First-principles data

[PBEsol+D3(BJ)] KMg4SbBi2 (P4/mmm), +2.4% uniaxial deformation along [001], cell otherwise fixed: lowest Γ-point phonon frequency excluding acoustic modes (imaginary reported as negative) = 43.56 1/cm
[BLYP] Cs2GaCl5 (I4mm): direction-averaged optical dielectric constant = 2.378, directionally averaged long-wavelength refractive index = 1.542, optical anisotropy Δn (ne − no) = -0.043
[HSE] Nb5Ge (Cmmm): average DOS within approximately ±0.2 eV of the Fermi level = 0.560 states/eV per atom
[GGA-PBEsol] SrGeN2 (I-42d): mh* (harmonic average over directions) = 0.866 m0, GH = 58.43 GPa, polycrystalline Young's modulus (Hill) = 150.2 GPa, single-crystal elastic constant C11 = 271.3 GPa, single-crystal elastic constant C12 = 74.55 GPa
[GGA-PBEsol] LiAlTe2 (lithium aluminum ditelluride) (I4/mcm): CBM effective mass = 0.28 m0
[DFT-LDA] VSTe (P3m1), in the unit cell of SnSTe: net spin moment = 0.42 Bohr magnetons per atom
[HISS] TiNbSn2As2 (P4mm): theoretical bandgap energy = 0.00 eV
[GGA-PBEsol] TiIr2Ga (I4/mmm): θD^el = 381.3 K
[r²SCAN] stannite copper zinc tin selenide, -2.4% uniaxial deformation along [110], cell otherwise fixed: lowest Γ-point phonon frequency excluding acoustic modes (imaginary reported as negative) = 56.74 1/cm
[GGA-PBEsol] Sn6SiO8 (F-43m) (remark: doubtful): mh* (harmonic average over directions) = 0.730 m0
[DFT-LDA] Hf2SnSSe5 (P3m1) (remark: doubtful: the gap is so narrow that the bands may be inverted): CBM effective mass = 0.41 m0
[SG4] Sc2InGaO6 (P-3m1): K0 = 166 GPa
[HSE] WMoO6 (R3m): lattice parameter a = 5.385 Å, length of lattice vector c = 13.35 Å, mass per unit volume = 5.582 g cm⁻³, average nearest-neighbor distance = 1.756 Å, shortest center-to-vertex distance in the Mo coordination polyhedron = 1.749 Å, distance from molybdenum to the furthest atom in its first coordination sphere = 1.749 Å
[DFT-LDA] Sr2YAgSe4 (P2/m): mh* (harmonic average over directions) = 0.481 m0
[GGA-PBEsol] Sr2Li2AsPO8 (Amm2) (remark: without LO-TO splitting): maximum zone-center phonon frequency (no LO-TO splitting) = 1039 1/cm
[LDA+SOC] W3Rh2Pt (P3m1): average DOS within approximately ±0.2 eV of the Fermi level = 0.931 states/eV per atom
[r²SCAN] Tl2BiOF5 (I4mm), in the unit cell of Cs2BiOF5: lowest Γ-point phonon frequency excluding acoustic modes (imaginary reported as negative) = -50.61 1/cm
[TM] InGa3NAs3 (Pm), +3% (010) biaxial strain, out-of-plane dimension fixed: average DOS within approximately ±0.2 eV of the Fermi level = 0.063 states/eV per atom
[r2SCAN+rVV10] Mg3GaN (Pm-3m): formation energy = -0.47 eV atom⁻¹
[LDA (VWN)] W3RuN4 (P3m1): average DOS within approximately ±0.2 eV of the Fermi level = 0.627 states/eV per atom
[r2SCAN+rVV10] Ba3PtAu2P3 (R32): theoretical bandgap energy = 0.00 eV
[HSE] In3Ga2N4As (R3m), under uniaxial strain of +2.25% in the [0001] direction: average DOS within approximately ±0.2 eV of the Fermi level = 0.051 states/eV per atom, strain energy per atom = 4.864 meV atom⁻¹, tension-positive uniaxial stress = 4.564 GPa
[r2SCAN+rVV10] LaRhGe3 (I4mm): volume per atom = 19.6 Å3/atom
[r2SCAN+rVV10] HgCdSn2Se4 (C2/m): volume per atom = 24.9 Å3/atom